Computed values

[GGA-PBEsol] Sn3CdSe4 (P4/mmm), under +3% shear between [100] and [001]: lowest optical phonon frequency at Γ (imaginary shown as negative) = 21.42 cm^-1
[DFT-LDA] Cu3AsSe4 (P-43m), under 0.5 GPa: lowest optical phonon frequency at Γ (imaginary shown as negative) = 59.10 cm^-1
[GGA-PBEsol] GaAlIn2P3As (Cm), (010) in-plane biaxial strain of -0.5%: lowest optical phonon frequency at Γ (imaginary shown as negative) = 59.99 cm^-1
[HSE12s] Ni2ZrSi2 (I4/mmm), (110) in-plane biaxial strain of -1.5%: lowest optical phonon frequency at Γ (imaginary shown as negative) = 172.8 cm^-1
[HSE] HgTe (P3221), +2% biaxial strain in the (11-20) plane, other dimensions held: lowest optical phonon frequency at Γ (imaginary shown as negative) = 16.35 cm^-1
[GGA-PBEsol] TiO2 (Ibam): lowest optical phonon frequency at Γ (imaginary shown as negative) = 20.02 cm^-1, direction-averaged optical dielectric constant = 3.537, polarization-averaged long-wavelength refractive index = 1.881; vs experiment: TiO2 (phase not stated): refractive index = 2.71; TiO2 (rutile, P42/mnm): electronic permittivity = 7.37 (weighted mean over directions)
[PET-MAD-S 1.6+D3(BJ) (machine-learned potential)] InFrSe2 (R-3m): lowest optical phonon frequency at Γ (imaginary shown as negative) = 40.47 cm^-1
[SevenNet-l3i5 (machine-learned potential)] ordered Mg0.75Hg0.25Te (Pm), using the Cd3HgTe4 cell parameters: lowest optical phonon frequency at Γ (imaginary shown as negative) = 22.78 cm^-1